## Rb2LiInF6 [#225]
r²SCAN results
electrons per atom (filled shells, F 2p): 5.7
band centre from the valence band top (filled shells, F 2p): -0.81 eV